First-principles data

compound & space group & method & remark & result \\
\hline
BrF2Nd & P2_1/m & r2SCAN+rVV10 & 4f moments left out & net spin moment 0.00 μB per atom \\
NaAg8Al4 & I4/mmm & r2SCAN & - & transport spin polarisation P_t (negative for minority spin) 0.00 %; minimum directional plasma frequency 4.73 eV; highest Drude plasma frequency along any direction 5.35 eV; resistivity–MFP product 17.7 10⁻¹⁶ Ω m²; best-axis resistivity scaling figure of merit ρ_0 × λ 16.6 10⁻¹⁶ Ω m²; (ρλ)_max (worst axis) 20.1 10⁻¹⁶ Ω m² \\
Hg3Pb4 & Cm & r2SCAN & - & formation enthalpy 0.03 eV per atom \\
Fe3O8 & R-3 & r2SCAN+U & - & maximum magnetic moment on an individual atom 3.86 Bohr magnetons; saturation magnetization 0.00 T; FM stabilisation energy against the most favourable competing order -169 meV per magnetic atom \\